Computed values

DFT-r2SCAN run on InGaZnO4 (amorphous, low density, 5.24 g/cm³), Zn atom (bonded to 4 O; 3.62 Å from the defect) at an O vacancy (charge 0; the missing O was bonded to 1 In, 1 Ga and 1 Zn; nearest metals In at 1.4 Å, Ga at 1.4 Å, Zn at 2.6 Å, Zn at 3.4 Å and Zn at 3.5 Å) (remark: not checked against measurements; a learned potential made the glass; with the core hole its sign may differ) finished: initial-state Zn 1s binding-energy shift (relative to its element's mean in the defect-free film) = 0.18 eV, initial-state Zn 1s binding-energy shift (relative to the same atom without the defect) = 0.31 eV